Computed values

monoclinic La6P5 (C2/m), (0 1 0)-oriented surface, terminated by a half-occupied layer of La2P, with La2P2 beneath by r²SCAN+rVV10 => work function Φ 2.37 eV